We ran r2SCAN meta-GGA on a neutral S interstitial in BaZnS2O8 (space group P-3) (36-atom cell, from the pure elements) and found that its defect formation enthalpy ΔH_f is 3.59 eV. When a neutral Hf self-interstitial in HfPt₃S₂Se₆ (space group Cm, No. 8) (24-atom supercell, referenced to the pure elements) is calculated with PET-MAD-S 1.6+D3(BJ) (machine-learned potential), the defect formation enthalpy ΔH_f is -1.68 eV. We ran vdW-DF2 on a neutral vacancy on the S sublattice in chalcopyrite CuTlS₂ (32-atom supercell, referenced to the pure elements) and found that its defect formation enthalpy ΔH_f is 0.25 eV. We ran r2SCAN meta-GGA on a neutral S antisite on the Te site in Ge₂TeS₂ (space group Cc, No. 9) (30-atom supercell, referenced to the pure elements) and found that its defect formation enthalpy ΔH_f is -0.53 eV. We ran GGA-PBEsol on a neutral Ni antisite on the Al site in PdNi₃Ga₃Al (space group R3, No. 146) (32-atom supercell, referenced to the pure elements) and found that its defect formation enthalpy ΔH_f is 1.98 eV. We ran GGA-PBEsol on a neutral S self-interstitial in Ba₃Nb₂S₇ (space group I4/mmm, No. 139) (24-atom supercell, referenced to the pure elements) and found that its defect formation enthalpy ΔH_f is 0.59 eV. We ran HSE06 hybrid DFT on a neutral vacancy on the Sb sublattice in a sheet of GaAl₃N₃Sb (32-atom supercell, referenced to the pure elements) (remark: doubtful: it includes the strain energy of another functional's geometry) and found that its defect formation enthalpy ΔH_f is 0.20 eV. We ran GGA-PBEsol on a neutral H interstitial in Cs3MnH5 (space group I4/mcm) (36-atom cell, from the pure elements) and found that its defect formation enthalpy ΔH_f is -0.15 eV.